Compound	Space group	System	Method	Remark	Result
A15 triniobium tin	-	-	HSE06	-	density of states within about 0.4 eV of the Fermi level 0.960 states/eV per atom
tetragonal LaSb (lanthanum antimonide)	P4/mmm	(110) facet, 14.6 Å thick film	HSE06	doubtful	work function 3.50 eV
FePTe	P21/c	(001) surface, 13.7 Å film	HISS	-	work function 4.84 eV
orthorhombic Al6CuCo5	Cmmm	(010) facet, 12.1 Å thick film	PBEsol	-	work function 4.78 eV
tetragonal Al5CuIr4	P4/mmm	(110) facet, 8.4 Å thick film	HSE06	-	work function 5.09 eV
monoclinic Zn2CdMg3Se6	Cm	neutral magnesium vacancy (VMg) (site 2 of 3), calculated in a cell of 36 atoms	PBEsol	doubtful: the moment doesn't fit the electron count, so bands are partly filled on this k-mesh	calculated widest gap near the Fermi level 1.331 eV; calculated gap between filled and empty levels 0.000 eV
cubic CuCo2Nb	Fm-3m	(110) facet, 4.1 Å thick film	PBEsol	-	work function 4.43 eV
hexagonal CuGe	P63/mmc	(11-20) facet, 11.3 Å thick film	PBEsol	-	work function 4.69 eV
cubic PdGeTe	P213	-	rev-vdW-DF2	-	density of states within about 0.4 eV of the Fermi level 0.332 states/eV per atom
rhombohedral RhZnF6	R-3	-	r2SCAN	-	lattice constant a 4.979 Å; lattice constant c 13.66 Å; density 4.795 g/cm³; mean distance to the nearest neighbour 1.931 Å; shortest distance between two atoms 1.919 Å
tetragonal PtRu2Nb	P4/mmm	neutral platinum-on-niobium antisite defect (PtNb), calculated in a cell of 32 atoms	PBEsol	-	density of states within about 0.4 eV of the Fermi level 0.865 states/eV per atom
tetragonal Sn6Ni4Ca	I-42m	(001) facet, 9.4 Å thick film	GAM	doubtful: it includes the strain energy of another functional's geometry	surface energy 0.45 J/m2
orthorhombic Pd2V	Immm	(100) facet, 12.1 Å thick film	HSE06	-	density of states within about 0.2 eV of the Fermi level 0.573 states/eV per atom
double perovskite strontium aluminum tantalate	Fm-3m	chromium substitutional on aluminum (CrAl), 1 in every 4 substituted	r2SCAN	-	lattice constant a 7.822 Å; mean distance from the doped site to its 6 nearest neighbours 1.953 Å; change in volume per atom 1.079 %
monoclinic Cu2Pd2Ba3	C2/m	(010) facet, 10.9 Å thick film	HSE06	-	calculated band gap 0.00 eV
monoclinic VNi2PO7	Cm	neutral oxygen vacancy (Vac_O) (site 3 of 5), vs. pure elements, 33 atoms/cell	LDA	doubtful: it includes the strain energy of another functional's geometry	formation energy 4.71 eV
trigonal SnTi2O6	P-31m	-	PBEsol	-	electron effective mass 0.77 m_e
IrPS3Se	C2/m	-	rVV10	-	lowest optical phonon at the zone centre (negative if imaginary) 88.26 cm⁻¹
orthorhombic Al3Ga4P4As3	Imm2	neutral arsenic-on-aluminum antisite defect (AsAl) (site 1 of 3), vs. pure elements, 28 atoms/cell	r2SCAN	-	formation energy 3.08 eV
gamma′-trinickel aluminide	Pm-3m	rhenium substitutional on nickel (ReNi), 1 in every 24 substituted	PBEsol	-	density of states within about 0.4 eV of the Fermi level 0.954 states/eV per atom; net spin moment of the cell 0.000 μB; largest spin moment on one atom 0.000 μB; spin polarisation near the Fermi level -3.53 %
orthorhombic CoZrSi	Pnma	(100) facet, 6.4 Å thick film	HSE06	doubtful: it includes the strain energy of another functional's geometry	surface energy 2.37 J/m2
monoclinic TaZrHf2S8	Cm	nitrogen substitutional on sulfur (NS) (site 6 of 8), 1 in every 16 substituted	r2SCAN+D3(BJ)	-	density of states within about 0.4 eV of the Fermi level 0.200 states/eV per atom
tetragonal Ir2Ru7Nb3	P-4m2	neutral ruthenium vacancy (VRu) (site 1 of 4), calculated in a cell of 48 atoms	r2SCAN	-	mean outward shift of the defect site's first shell of neighbours -0.014 Å; largest shift of a host atom 0.043 Å
rock salt yttrium monoselenide	Fm-3m	-	r2SCAN	-	density of states within about 0.4 eV of the Fermi level 0.451 states/eV per atom
tetragonal pentamolybdenum trisilicide	I4/mcm	aluminum substitutional on silicon (AlSi) (next to 8 Mo and 2 Si), 1 in every 18 substituted	PBEsol	-	substitution energy 0.77 eV
monoclinic Al15AgNi2Ti3	Cm	-	r2SCAN	-	density 3.936 g/cm³; mean distance to the nearest neighbour 2.667 Å; lattice constant a 4.980 Å; lattice constant b 8.628 Å; lattice constant c 15.28 Å; β of the conventional cell 96.29 °
MgYPd	Pnma	(001) surface, 17.1 Å film	PBEsol	-	density of states within about 0.2 eV of the Fermi level 0.742 states/eV per atom
tetragonal CoRh2Ru	P4/mmm	(110) facet, 7.5 Å thick film	WC	-	magnetic moment 0.44 μB/atom
La2Pd3IrSn4	C222	Ni substituting for Pd (4-fold site), 1 in 9	r2SCAN	-	substitution energy 0.76 eV
trigonal GaBaP2O8	P-3	neutral gallium self-interstitial (Ga_i), vs. pure elements, 36 atoms/cell	TM	doubtful: it includes the strain energy of another functional's geometry	formation energy -5.92 eV
Co2AlSi2	P-3m1	(10-10) surface, 13.5 Å film	r2SCAN	-	density of states within about 0.2 eV of the Fermi level 0.380 states/eV per atom
rhombohedral SnInNi3Se2	R-3m	neutral selenium self-interstitial (Se_i), calculated in a cell of 28 atoms	HSE06	-	density of states within about 0.4 eV of the Fermi level 0.287 states/eV per atom